DFT results

| Compound | Space group | Case | Method | Remark | Energy of substitution [eV] |
|---|---|---|---|---|---|
| chalcopyrite CuBS2 | - | Pb atom occupying a Cu lattice site, sublattice concentration 1/8 | TM | doubtful: it includes the strain energy of another functional's geometry | 4.1 |
| hexagonal ZrP | P63/mmc | S substituting for P (site 1 of 2), 1 in 16 | MACE-MPA-0 (machine-learned potential) | - | 0.0 |
| LaRh2P2 | Fmmm | Te substituting for P (4-fold site), 1 in 12 | r2SCAN | - | 2.1 |
| alpha-BiSeO3Cl | - | Te atom occupying a Se lattice site, sublattice concentration 1/4 | PBEsol | doubtful: two programs disagree under PBEsol | -0.5 |
| K2Li2RhO4 | C2/m, #12 | F atom occupying an O lattice site (3-fold site), sublattice concentration 1/16 | r2SCAN | - | -1.5 |
| BaSb2P | C2/m, #12 | Rb atom occupying a Ba lattice site, sublattice concentration 1/8 | PBEsol | - | 1.8 |
| delafossite ScCuO2 | R-3m | Pt substituting for Cu, 1 in 7 | SevenNet-0+D3(BJ) (machine-learned potential) | - | 1.0 |
| HfZr2TiN4 | P4mm, #99 | Nb atom occupying a Zr lattice site (site 1 of 2), sublattice concentration 1/8 | mBEEF | doubtful: it includes the strain energy of another functional's geometry | 1.5 |
| MgBeSi2As4 | I-4, #82 | Ga atom occupying a Si lattice site (site 2 of 2), sublattice concentration 1/10 | PBEsol | - | 0.1 |
| Cs4AgI3 | Cmmm, #65 | Te atom occupying an I lattice site (site 2 of 2), sublattice concentration 1/12 | WC | doubtful: it includes the strain energy of another functional's geometry | 3.0 |
| Na3GaF6 | R-3, #148 | Zn atom occupying a Ga lattice site, sublattice concentration 1/4 | PBEsol+D3(BJ) | doubtful: it includes the strain energy of another functional's geometry | 4.3 |
| BaHfN2 | P4/nmm, #129 | Ti atom occupying a Hf lattice site, sublattice concentration 1/8 | PBEsol | - | 0.2 |
| wolframite-type GaTaO4 | P2/c | Pd substituting for Ta, 1 in 4 | HSE06 | doubtful: it includes the strain energy of another functional's geometry | 11.4 |
| D019 Mn3Ga | P63/mmc | Zr substituting for Mn, 1 in 18 | PET-OMat-S (machine-learned potential) | not the ground state | 0.1 |
| YTiNbIr2 | I-4m2, #119 | Au atom occupying an Ir lattice site, sublattice concentration 1/10 | r2SCAN | - | 1.4 |
| Ba3Ga2Si4 | C2/m, #12 | Cu atom occupying a Ga lattice site, sublattice concentration 1/6 | r²SCAN+rVV10 | - | 0.0 |
| Ti3AuC | Cmcm | Si substituting for C, 1 in 6 | r²SCAN+SOC | doubtful: it includes the strain energy of another functional's geometry | 3.0 |